α-cristobalite SiO2(101) with 4.9 Q³ silanols/nm², Si atom (in C3H9O3Si; bonded to 3 O, and to O of the surface) of the adsorbed product of the step O-H* + SiPh(OMe)3 → O-Si(OMe)3* + C6H6, adsorbed at an areal density of 0.61/nm² | PBEsol ΔSCF on r2SCAN+rVV10 geometries (remark: its lab check passed, but had no case like this; the product may have lower forms) | core-level Si 2p3/2 binding energy (from the vacuum level of the adsorbate-free surface, calibrated to one measured line): 108.29 eV | core-level Si 2p3/2 binding-energy shift (relative to the substrate's own line): -0.12 eV
low-density amorphous structure of InGaZnO4 at 4.75 grams per cubic centimetre, O atom (bonded to 1 In, 1 Ga and 1 Zn; 3.16 Å from the defect) at interstitial H (charge -1; as a hydroxyl; nearest metals Ga at 2.4 Å, In at 2.5 Å, Zn at 2.7 Å, In at 2.9 Å and In at 3.0 Å) | r2SCAN (remark: such values missed their lab check; a learned potential made the glass; metals trap two of the electrons, and in HSE06 such forms are almost never as stable as charge +1) | quadrupole coupling C_Q of ¹⁷O: 4.84 MHz | field-gradient asymmetry η: 0.19
adsorbed Pt monomer on ML 1T-HfS2, not restricted to non-reactive adsorption | r2SCAN+rVV10 (remark: this method missed its lab check; it reacts with the surface, and a lower structure may well be missing) | binding energy against the free atom (positive if bound): 4.63 eV
reaction Ru(EtCp)(dmpd)* → Ru(CH3C(CH2)CC(CH2)CH3)(EtCp)* + H* on Ru(10-11), dmpd: 2,4-dimethylpentadienyl | rev-vdW-DF2 (remark: this method missed its lab check) | activation barrier from the adsorbed reactant: 0.87 eV | energy of the transition state relative to the gas-phase reactant: -0.93 eV
the gas-phase dissociative electron attachment e⁻ + BH2Ph → BHPh + H⁻ | B2GP-PLYP-D3(BJ)//ωB97X-D3(BJ) (remark: not checked against measurements) | thermochemical threshold energy at 0 K: 3.93 eV
gas-phase silylation Al(CH3CH(CH3)O)(CH3)2 + SiH4 → Al(SiH3)(CH3)2 + CH3CH(CH3)OH | ωB97M-V//ωB97X-D3(BJ) (remark: not checked against measurements) | reaction enthalpy at 298 K: 150.3 kJ/mol | Gibbs energy of reaction at 100 °C and 1 bar: 135.8 kJ/mol | Gibbs energy of reaction at 200 °C and 1 bar: 131.3 kJ/mol | Gibbs energy of reaction at 300 °C and 1 bar: 126.6 kJ/mol | Gibbs energy of reaction at 400 °C and 1 bar: 121.9 kJ/mol
Mn at the Σ3 (112)[1-10] twin (coherent, symmetric tilt) in bcc Mo, dopant on Mo site, 1.37 dopant atoms/nm² | PBEsol + Landauer transport (remark: the same calculation in r2SCAN missed its lab check on pure metals' clean boundaries; the functionals differ widely on the added resistance; what a magnetic solute adds depends strongly on the functional; the functionals differ on the solute's moment; may not be converged) | specific resistance added to the clean boundary's: 0.030 fΩ m² | specific resistance: 0.679 fΩ m² | mean electron reflection probability: 45.7 % | Landauer conductance per area: 0.6735 ×10¹⁵ S/m²
freestanding (112)-oriented tetragonal HfO2 (P42/nmc) thin film with a thickness of 4 cation layers, Miller indices referred to a 3.6 × 3.6 × 5.2 Å cell, clean surface | r2SCAN+rVV10 (remark: not checked against measurements; the film left that phase as it relaxed, and what it became depends on the search) | spacing between cation layers 1 and 2 (counted from the surface, mean of both faces): 1.160 Å | spacing between cation layers 2 and 3 (counted from the surface, mean of both faces): 2.559 Å
diffusion of the Sc vacancy along the coincidence interface of Al3Sc(111) with N-terminated WC-type TaN(0001), matched at 1:4 surface cells, rotated by 0°, TaN strained by -1.6% and -1.6% | RPBE (remark: the same calculation in r2SCAN missed its lab check; an idealized interface) | migration barrier (along [10-1]): 2.29 eV | migration barrier (along [-12-1]): 2.29 eV | migration barrier in the easiest direction minus the bulk's: -0.94 eV | migration barrier in the easiest direction minus the bulk's, plus the segregation energy: -1.58 eV
zinc-blende SiGe (F-43m, cubic), silicon–germanium divacancy (VSi–VGe), an ordered alloy, charge -2, spin 1, about Cs symmetry, nucleus: Si with 4 Ge at 2.40 to 2.44 Å, 4.33 Å from the atom with the most spin, mean of 4 alike | HSE06 (remark: the isotropic part lacks core polarization) | isotropic ²⁹Si hyperfine coupling a: -16.5 MHz | axial ²⁹Si hyperfine coupling b (A∥ = a + 2b): -3.15 MHz
Os (P63/mmc, hexagonal), Ru dissolved | RPBE on r2SCAN geometries (remark: the same calculation in r2SCAN missed its lab check on differences between solutes) | equilibrium activation energy of diffusion by vacancies, from its most stable site: 6.04 eV
gas-phase dissociative ionization e⁻ + SiMe(NMe2)3 → Si(NMe2)3 + CH3⁺ + 2 e⁻ | r2SCAN-D4//ωB97X-D3(BJ) (remark: not checked against measurements) | thermochemical threshold energy at 0 K: 13.71 eV
the aqueous conversion of [Co(OH)(H2O)5]²⁺ (octahedral, singlet) to [Co(OH)(H2O)5]²⁺ (octahedral, quintet) | LC-ωPBE-D3(BJ)/SMD//B3LYP-D4 with no outer waters (remark: not checked against measurements) | standard Gibbs energy change at 25 °C: 0.5 kJ/mol
bulk InAs (F-43m) in which Cd substitutes for 6.25% of the In (N_Cd = 1.1×10²¹ cm⁻³), periodic dopant array, charge state q = 0, cell fixed to the undoped r2SCAN+rVV10 lattice, no SOC | TASK on r2SCAN geometries (remark: the same calculation in HSE06 missed its lab check) | rise of the absorption edge (undoped host with as many holes in rigid bands): 0.574 eV | optical effective mass (undoped host with as many holes in rigid bands): 0.484 m_e | unscreened plasma energy (undoped host with as many holes in rigid bands): 1.78 eV
clean (110) facet of W, reaction [C4H3N]H* + Hf(NMe2)4 → [C4H3N]Hf(NMe2)3* + HNMe2 (Hf(NMe2)4 = tetrakis(dimethylamido)hafnium) at a full inhibitor layer of pyrrole (bound by pyrrole → C4H4N* + ½ H2; 4.7 per nm²), 1.48 nm² supercell, gas pressure 10 Pa | transition-state theory on rev-vdW-DF2//r2SCAN+rVV10 (remark: not checked against measurements; with estimated vibrations) | Arrhenius activation energy of desorption of the gaseous product (250 °C): 0.59 eV | log10 of the rate constant of desorption of the gaseous product in s⁻¹ (250 °C): 12.6
surface-hydroxylated m-ZrO2(-111) (4.5 OH_br/nm²), surface Zr atom (bonded to 6 O, and to Cl of the adsorbate; 1.6 Å below the adsorbate-free surface's top heavy atom; one of 2 alike) beside the adsorbed product of the step O-H* + SiCl4 → O-SiCl3* + HCl, adsorbed at an areal density of 0.75/nm² | PBEsol ΔSCF on r2SCAN+rVV10 geometries (remark: its lab check passed, but had no case like this; its calibration, in a metal, may not carry over; the product may have lower forms; less sure for a transition metal in a compound) | core-level Zr 3d5/2 binding energy (from the vacuum level of the adsorbate-free surface, calibrated to one measured line): 185.78 eV